- rhombohedral BaTiO3 (space group R3m), interstitial Pd: DD-RSH-CAM (remark: a lower state may be missing; less sure for a partly filled d or f shell; this method missed its lab check) transition level above valence band (+4/+2) 0.91 eV, transition level below conduction band (+4/+2) 4.28 eV
- NH2/NH-terminated β-Si3N4(0001) (6.0 and 6.0 nm⁻², respectively), reaction Si-N-H* + AlMe3 → Si-N-AlMe2* + CH4 (next cycle's ligand exchange; following N-H* + SiCl4 → N-SiCl3* + HCl and then N-SiCl3* + NH3 → N-SiCl2(NH2)* + HCl and then N-SiCl2(NH2)* + NH3 → N-SiCl(NH2)2* + HCl and then N-SiCl(NH2)2* + NH3 → N-Si(NH2)3* + HCl; the grafted Si is bonded to one NH of the surface), simulation box cross-sectional area: 1.50 nm2: transition-state theory on HSE06-D3(BJ)//r2SCAN+rVV10 with a CCSD(T) cluster correction (remark: r2SCAN+rVV10 missed its lab check on barriers) log10 of the rate of crossing the barrier in s⁻¹ (from the gas at 1 Torr, per free site, 400 °C) 0.8, log10 of the rate constant of crossing the barrier in s⁻¹ (from the adsorbed state, 100 °C) -6.1, log10 of the rate constant of crossing the barrier in s⁻¹ (from the adsorbed state, 200 °C) -2.3, log10 of the rate constant of crossing the barrier in s⁻¹ (from the adsorbed state, 300 °C) 0.1, log10 of the rate constant of crossing the barrier in s⁻¹ (from the adsorbed state, 400 °C) 1.9
- initially bare cubic TaN(100), then modified (added Cl: 1.3 per nm²), recoil ejection of Cl from the surface, outermost Cl atom with 1 Cl-Ta bond to the surface, 4.672 eV recoil along the outward surface normal, 0.77 nm² cell, 0 K, single trajectory: r2SCAN molecular dynamics (remark: the fragment may still share charge with the slab where its flight was stopped) force pulling the Cl back (at 10.37 fs) 1.96 eV/Å, force pulling the Cl back (at 22.63 fs) 1.70 eV/Å, force pulling the Cl back (at 36.84 fs) 1.14 eV/Å, force pulling the Cl back (at 50.3 fs) 0.70 eV/Å, force pulling the Cl back (at 67.14 fs) 0.48 eV/Å
- baddeleyite-type hafnium oxide, Lu(Hf)-V(O) pair, charge 0, spin 1/2, on the O site with 3 Hf at a mean 2.08 Å, about C1 symmetry, nucleus: O with 3 Hf at 2.05 to 2.11 Å, 2.11 Å from the atom with the most spin: r2SCAN on HSE06 geometries (remark: in a test radical the isotropic part was over 25% off the all-electron value) isotropic ¹⁷O hyperfine coupling a -8.36 MHz, axial ¹⁷O hyperfine coupling b (A∥ = a + 2b) -3.48 MHz
- CuAu-I ordered In0.5Ga0.5As, Pd(Ga) defect, ordered alloy, ground-state structure in each charge state: HSE06 (remark: the spin is unsure; not checked against measurements) change in formation energy at a hydrostatic volume change of -1.5% (charge +1, Fermi level at the valence band top) -15 meV, change in formation energy at a hydrostatic volume change of +1.5% (charge +1, Fermi level at the valence band top) 13 meV, change in formation energy at +1% strain under uniaxial stress along [100] of the tetragonal cell in the most favourable orientation (charge +1, Fermi level at the valence band top) -70 meV
- ordered inverse spinel zinc orthostannate (space group P4_122, #91), N(i) defect: HSE06 distance from the N atom to its nearest neighbour, O (charge +3) 1.23 Å, distance from the N atom to its nearest neighbour, O (charge +2) 1.31 Å, distance from the N atom to its nearest neighbour, O (charge +1) 1.21 Å, distance from the N atom to its nearest neighbour, O (charge 0) 1.32 Å
- theta-alumina (space group C2/m, #12), Mg(Al)-Mg(Al) pair, charge 0, spin 1, on the Al site with 6 O at a mean 1.93 Å and the Al site with 6 O at a mean 1.93 Å, about Ci symmetry, nucleus: Mg with 6 O at 1.96 to 2.13 Å, part of the defect, 2.13 Å from the atom with the most spin, mean of 2 alike: PBEsol on HSE06 geometries net spin on the atom (in its Voronoi cell) -0.003 electrons
- 2H-aluminum nitride, Si(Al)-N(i) pair, charge -1, spin 1/2, about C1 symmetry, nucleus: Al with 4 N at 1.86 to 1.90 Å, 4.98 Å from the atom with the most spin: PBEsol on HSE06 geometries (remark: this charge is never the stable one) quadrupole coupling eQVzz/h of ²⁷Al 2.65 MHz, net spin on the atom (in its Voronoi cell) 0.008 electrons
- Cl2 on clean Pt(111), coverage 0.94 per nm², reacted: split into 2 × Cl (on Pt), 1 Cl-Cl bond opened: vdW-DF2 shortest bond from adsorbate Cl to surface Pt 2.51 Å
- titanium trialuminide (TiAl3) (space group I4/mmm, #139), Y(Al) defect, most favorable crystallographically distinct site: PBEsol on r2SCAN geometries (remark: not checked against measurements) solution energy (against bulk Y and bulk Al) 1.29 eV
- gaseous SnH2(py), name: dihydrido(pyridine)tin: binary-encounter-Bethe (BEB) theory on G0W0 levels//ωB97X-D3(BJ) (remark: this method missed its lab check) peak total electron-impact ionization cross section 18.9 Å²
- decomposition of adsorbed cyclo[CH(SiI)CHCHCHCH] into the adsorbates cyclo[CH(Si)CHCHCHCH] and I on ScSi(010) terminated by Sc and Si (unit cell with c < a < b): rev-vdW-DF2 (remark: this method missed its lab check) activation barrier from the adsorbed reactant 0.08 eV
- amorphous Ga-Zn oxide (Ga:Zn = 5:1), O atom (bonded to 3 Ga at 1.86 to 2.02 Å), defect-free, quenched sample 7: LAK on r2SCAN geometries (remark: such values missed their lab check; a learned potential made the glass) quadrupole coupling C_Q of ¹⁷O 5.85 MHz
- amorphous In-Zn oxide (In:Zn = 1:2), O atom (bonded to 4 Zn at 1.95 to 2.10 Å), defect-free, quenched sample 6: LAK on r2SCAN geometries (remark: such values missed their lab check; a learned potential made the glass) quadrupole coupling C_Q of ¹⁷O 1.83 MHz
- amorphous phase of In-Ga-Zn-O with 1:2:1 cation stoichiometry, O atom (bonded to 1 In and 2 Ga; to 3 Ga without the defect; 1.77 Å from the defect) at an O vacancy (charge +2; the missing O was bonded to 1 In, 2 Ga and 1 Zn; nearest metals In at 2.2 Å, Ga at 2.3 Å, Ga at 2.3 Å, Zn at 2.4 Å and Ga at 3.2 Å): LAK on r2SCAN geometries (remark: such values missed their lab check; a learned potential made the glass; includes a lasting rearrangement of the glass) quadrupole coupling C_Q of ¹⁷O 5.57 MHz
- amorphous phase of In-Ga-Zn-O with 2:1:3 cation stoichiometry, O atom (bonded to 4 Zn at 1.93 to 2.04 Å), quenched sample no. 7, free of defects: r2SCAN with semicore states (remark: such values missed their lab check; a learned potential made the glass) quadrupole coupling C_Q of ¹⁷O -2.50 MHz